bare α-Al2O3(0001), ordered monolayer of the sulfonic acid C6H6O3S (R-SO3H → RSO3* + H*, R = phenyl, H* on a surface anion), 5.11 molecules per nm², 2 per cell / rev-vdW-DF2 (remark: includes a rearrangement of the surface) / mean number of bonds to the surface: 2 per molecule / mean bond length from the molecule's O to the surface's Al: 2.04 Å
clean Mo(110) single-crystal surface, ordered monolayer of the carboxylic acid C13H10O2 (R-COOH → RCOO* + ½ H2, R = biphenyl-4-yl), 4.09 × 10¹⁴ molecules/cm², 2 per cell / rev-vdW-DF2 (remark: a carboxylate has bent over, and binds through its carbon too) / mean number of bonds to the surface: 6 per molecule / mean bond length from the molecule's O to the surface's Mo: 2.18 Å / mean bond length from the molecule's C to the surface's Mo: 2.51 Å
clean Cu(100) single-crystal surface, ordered monolayer of the thiol C12H10S (R-SH → RS* + ½ H2, R = biphenyl-4-yl), 3.94 × 10¹⁴ molecules/cm², 2 per cell / rev-vdW-DF2 (remark: without the metal adatoms that real thiolates bind) / mean number of bonds to the surface: 4 per molecule / mean bond length from the molecule's S to the surface's Cu: 2.36 Å
clean Au(111) single-crystal surface, ordered monolayer of the phosphonic acid C6H7O3P (R-PO(OH)2 → RPO3H* + ½ H2, R = phenyl), 4.58 × 10¹⁴ molecules/cm², 2 per cell / rev-vdW-DF2 (remark: without the herringbone reconstruction) / mean number of bonds to the surface: 2 per molecule / mean bond length from the molecule's O to the surface's Au: 2.27 Å
Si(100)-(2×1):H with one H per dimer Si, ordered monolayer of the alkene C8H3F5 (Si-H* + R-CH=CH2 → Si-CH2CH2R*, R = pentafluorophenyl), 3.38 × 10¹⁴ molecules/cm², 2 per cell / rev-vdW-DF2 / mean number of bonds to the surface: 1 per molecule / mean bond length from the molecule's C to the surface's Si: 1.91 Å
clean Ta(110) single-crystal surface, ordered monolayer of the phosphonic acid C6H7O3P (R-PO(OH)2 → RPO3H* + ½ H2, R = phenyl), 4.35 × 10¹⁴ molecules/cm², 2 per cell / rev-vdW-DF2 / mean number of bonds to the surface: 2 per molecule / mean bond length from the molecule's O to the surface's Ta: 2.15 Å
clean Ru(0001) single-crystal surface, ordered monolayer of the carboxylic acid C13H10O2 (R-COOH → RCOO* + ½ H2, R = biphenyl-4-yl), 4.54 × 10¹⁴ molecules/cm², 2 per cell / rev-vdW-DF2 / mean number of bonds to the surface: 2 per molecule / mean bond length from the molecule's O to the surface's Ru: 2.09 Å
clean W(110) single-crystal surface, ordered monolayer of the thiol C12H10S (R-SH → RS* + ½ H2, R = biphenyl-4-yl), 4.04 × 10¹⁴ molecules/cm², 2 per cell / rev-vdW-DF2 / mean number of bonds to the surface: 3.5 per molecule / mean bond length from the molecule's S to the surface's W: 2.59 Å